Computed values

crystal; symmetry; system; method; conduction band minimum below the vacuum level [eV]; expt.
SnSi2Ge3(010); Imm2, orthorhombic; 6.1 Å film with H-terminated surfaces; DFT-PBE; 3.18; -
β-GaSe; P6_3/mmc, hexagonal; two-dimensional crystal, number of layers: 2; PBEsol+D3(BJ); 3.80; GaSe (phase not stated): electron affinity = 3.35 eV